{"compound": "polar orthorhombic (Pca21) Hf₀.₅Zr₀.₅O₂", "system": "lattice-matched to the polar phase's (011) plane under -3% biaxial strain, own minimum-energy orientation, cation disorder from a single Hf₁₆Zr₁₆O₆₄ SQS", "method": "r2SCAN+rVV10", "effective coordination number of hafnium": 6.8, "d_mean(Hf), bond length [angstrom]": 2.113, "effective coordination number of zirconium": 6.8, "d_mean(Zr), bond length [angstrom]": 2.126, "effective coordination number of oxygen": 3.4, "d_mean(O), bond length [angstrom]": 2.118}